Computed values

Compound  Symmetry  System  Theory  Remark  Result
Pd$_{5}$SnSe$_{2}$  -  isolated sheet  r2SCAN+D3(BJ)  -  electron work function 4.98 eV
RhPt$_{2}$Zn  -  slab cut parallel to the (100) plane, thickness ≈ 8 Å, indexed as {110} in the underlying tetragonal cell  GGA-PBEsol  -  net magnetization 0.00 μB per atom
monoclinic Be$_{2}$HgZnS$_{4}$(010) surface  Cm, no. 8  7.3 Å thin film  HSEsol  -  VBM depth below vacuum 6.74 eV
rhombohedral SrCu$_{2}$Sn  R$\bar{3}$m, no. 166  -  r²SCAN  -  lattice constant a 4.466 angstrom; c 15.87 angstrom; mass per unit volume 6.059 g/cm³; average nearest-neighbor distance ⟨d$_{NN}$⟩ 2.719 angstrom; minimum interatomic distance 2.610 angstrom
gallium antimonide (GaSb)  -  Cu-for-Ga substitution (CuGa), site fraction 1/16  HSE  doubtful  substitution energy 1.60 eV
Y3Pd12Bi  P4/mmm  neutral Pd vacancy (site 5 of 5), 32-atom cell  r2SCAN+SOC  -  D(E) averaged from about 0.4 eV below to about 0.4 eV above E$_{F}$ 0.394 states/eV per atom
monoclinic SrZrAs$_{2}$O$_{8}$  C2/m, no. 12  -  HSE  -  calculated largest E$_{g}$ near the Fermi energy 5.467 eV; calculated gap between the highest occupied and lowest unoccupied levels 5.467 eV
hexagonal NbPtCu  P$\bar{6}$m2, no. 187  -  r²SCAN  -  lattice constant a 4.345 angstrom; c 2.722 angstrom
hexagonal UHg$_{2}$(11$\bar{2}$0) surface  P6/mmm, no. 191  10.1 Å thin film  HSE  -  electron work function 4.12 eV
tetragonal tribarium silicate (Ba$_{3}$SiO$_{5}$)  I4/mcm, no. 140  Cd-for-Si substitution (CdSi), site fraction 1/4  r2SCAN+D4  -  substitution energy 10.72 eV
monoclinic Pd$_{2}$AsSe(001) surface  P2$_{1}$/c, no. 14  8.5 Å thin film  HSE  -  calculated electronic band gap 0.00 eV
tetragonal Sc$_{2}$NiAg(110) surface  P4/mmm, no. 123  9.0 Å thin film  GGA-PBEsol  -  specific surface energy 1.30 J m-2
tetragonal MgLa$_{3}$Al$_{2}$(110) surface  P4/mmm, no. 123  7.9 Å thin film  WC  doubtful: it includes the strain energy of another functional's geometry  specific surface energy 1.00 J m-2
tetragonal potassium hexachloroniobate(IV) (K$_{2}$NbCl$_{6}$)  P4/mnc, no. 128  -  r2SCAN+D3(BJ)-ATM  -  D(E) averaged from about 0.4 eV below to about 0.4 eV above E$_{F}$ 0.808 states/eV per atom
tetragonal ZnNi$_{2}$Se$_{4}$  I4$_{1}$/amd, no. 141  neutral vacant Zn site (VZn), periodic cell with 28 atoms  HISS  -  D(E) averaged from about 0.4 eV below to about 0.4 eV above E$_{F}$ 0.464 states/eV per atom
NaAcPb2S4  #139  -  GGA-PBEsol  -  Debye temperature from elastic constants 233.7 K
monoclinic ferrous pyrophosphate (Fe$_{2}$P$_{2}$O$_{7}$)  C2/m, no. 12  (010) surface, 12.0 Å thin film  PET-OMat-S (machine-learned potential)  -  specific surface energy 0.69 J m-2
trigonal Cd$_{4}$Zn$_{2}$Se$_{5}$Te  P3m1, no. 156  neutral antisite Zn on the Cd sublattice (ZnCd) (site 3 of 4), 36-atom supercell, referenced to the pure elements  HSE  -  defect formation enthalpy ΔH$_{f}$ -0.30 eV
orthorhombic LaCo$_{2}$Ga$_{5}$(100) surface  Immm, no. 71  4.0 Å thin film  SevenNet-l3i5 (machine-learned potential)  -  specific surface energy 1.08 J m-2
orthorhombic VBr$_{2}$I  Cmcm, no. 63  -  PBEsol+DMFT  -  largest local d moment surviving at long times in the paramagnet 2.039 μ_B; instantaneous d-shell moment (maximum over sites) 2.376 μ_B
monoclinic MgTl$_{2}$SiTeSe$_{3}$  Cm, no. 8  -  HSEsol  -  conduction-band effective mass 0.31 mₑ
trigonal CoPdCuSn  P3m1, no. 156  -  GGA-PBEsol  -  D(E) averaged from about 0.4 eV below to about 0.4 eV above E$_{F}$ 1.071 states/eV per atom
tetragonal Ir$_{2}$Rh(001) surface  I4$_{1}$/amd, no. 141  17.2 Å thin film  LDA  doubtful: it includes the strain energy of another functional's geometry  specific surface energy 3.23 J m-2
monoclinic Mg$_{3}$Cd$_{3}$S$_{4}$Te$_{2}$  Pm, no. 6  -  HSE  -  calculated largest E$_{g}$ near the Fermi energy 1.833 eV; calculated gap between the highest occupied and lowest unoccupied levels 1.833 eV